Calculated properties

Formula & Space group & Method & Stiffness matrix element C13 [GPa] & Stiffness matrix element C33 [GPa] & Stiffness matrix element C44 [GPa] & νH & Longitudinal sound speed in the polycrystalline material [km/s] & Transverse wave speed cT in a polycrystalline solid [km/s] \\
\hline
La2Se2HF & P-6m2 & BLYP & 32.62 & 104.2 & 37.38 & 0.255 & 4.510 & 2.587 \\